Calculated properties

compound & space group & case & functional & calculated bandgap energy [eV] \\
\hline
HgInSbSe & R3m & on the lattice of HgInAsSe & HSE06 hybrid DFT & 0.00 \\
HfCu$_2$Sr$_2$Se$_5$ & C2/m, #12 & - & HSE06 hybrid DFT & 0.81 \\